[HSE] V5Ir (Cmmm): volume = 13.0 Å3/atom
[rMS-RPBEl] Ge2 Ni2 Pd1 W1 (No. 99) (remark: doubtful: it includes the strain energy of another functional's geometry): E_f = -0.17 eV atom⁻¹
[GGA-PBEsol] NbZn2Mg (P4/mmm): ρ(300 K) = 13.6 uOhm cm
[PET-OMat-S (machine-learned potential)] Ge1 Mg1 Pb3 Te5 (No. 160), using the Pb3MgSnTe5 cell parameters: lowest zone-center optical phonon frequency (negative if imaginary) = -27.50 cm⁻¹